DFT results

O vacancy near the interface of SiO2 deposited on the polar faces of GaN, 1.2 Å into the amorphous SiO2 from interface 1, the Ga face, (0001), of GaN against SiO2, at a site bonded to 1 Ga + 1 Si | HSE06 hybrid DFT (remark: one site in one model; this method missed its lab check) | effective correlation energy U for defect charge q = +1: -0.58 eV